DFT results

formula & space group & case & functional & remark & result \\
\hline
Hf4SiGe3O16 & #215 & - & MACE-MPA-0+D3(BJ) (machine-learned potential) & - & E_form -2.71 eV atom⁻¹ \\
In2MnFeO6 & P-6m2 & Sn substituting for In, 25% Sn & DFT (PBEsol) & not the ground state; doubtful & electronic DOS in a window of about ±0.4 eV centered on the Fermi energy 0.251 states/eV per atom; spin polarization near the Fermi level -46.64 %; net spin magnetic moment per cell 9.21 μ_B; maximum site-projected spin moment 3.629 μ_B \\
tantalum boride (Ta3B4) & #71 & F substituting for B (9-fold site), 1 in 20 & r2SCAN meta-GGA & - & electronic DOS in a window of about ±0.4 eV centered on the Fermi energy 0.251 states/eV per atom \\
titanium vanadium oxide (TiVO4) & #119 & (1 0 0) slab, 3.8 Å film & DFT (PBE) & - & surface energy 0.40 J m-2 \\
hafnium zirconium nitride (Hf3ZrN4) & #65 & under +0.75% of biaxial strain in the (001) plane ({110} on the underlying cubic axes) & DFT (PBE) & - & electronic DOS in a window of about ±0.4 eV centered on the Fermi energy 0.295 states/eV per atom \\
TlGaSeTe & P63mc & sheet, 1 layer & PBE+D3(BJ) & - & electronic DOS in a window of about ±0.2 eV centered on the Fermi energy 0.083 states/eV per atom \\
FeB-type titanium monosilicide & #62 & (0 0 1) slab, 7.4 Å film & rev-vdW-DF2 & - & WF 4.23 eV \\
L12 ZnPt3 & - & (1 1 1) slab, 6.7 Å film & DFT-LDA & - & electronic DOS in a window of about ±0.2 eV centered on the Fermi energy 0.968 states/eV per atom \\